Calculated properties

Compound, Space group, Case, Functional, Remark, Result
Ag2MgSiTe4, "I-4, #82", -, HSE06 hybrid DFT, -, me* 0.16 m_e
AlIn2PSb2, "Cm, #8", at 4 GPa, GGA-PBEsol, -, lowest optical phonon frequency at Γ (imaginary shown as negative) 37.76 cm-1
Nb2TaC3, "P4/nmm, #129", -, MS-PBEl, -, average DOS within approximately ±0.4 eV of the Fermi level 0.324 states/eV per atom
CdCaF4, "P4/mmm, #123", -, GGA-PBEsol, -, highest zone-center phonon frequency of the computed cell 393.6 cm-1; alloy formation enthalpy from the Fm-3m parent compounds CaF2 and CdF2 2.369 meV/atom
Ti3GaN4, Pm-3m, -, GGA-PBEsol, -, calculated Eg 0.00 eV
PtFe, "P4/mmm, #123", with the lattice vectors of TaPt, WC, -, calculated Eg 0.00 eV
FeNbW, "Imma, #74", -, PET-OMat-S (machine-learned potential), -, enthalpy of formation 0.26 eV/atom
ScGdO2, "R-3m, #166", at 12 GPa, HSE06 hybrid DFT, without LO-TO splitting, maximum zone-center phonon frequency (no LO-TO splitting) 702 cm-1